Computed values

Crystal	Case	Theory	Density of states within about 0.4 eV of the Fermi energy [states/eV per atom]
ThCr2Si2-type YIr₂Si₂	neutral nitrogen interstitial (Nᵢ), simulation box of 25 atoms	PBE	0.274